Computed values

AsS in Pbcn; r2SCAN+D4; energy per unit area required to peel a layer from the bulk 23.9 meV/Å^2; isolated-layer ionization energy IE (work function if metallic) 5.231 eV; isolated-layer net areal moment density m/A 0 μB per nm²; calculated smallest direct bandgap minus fundamental bandgap of an isolated layer 0.00 eV; calculated ΔEg (free-standing 1L − bulk) 0.89 eV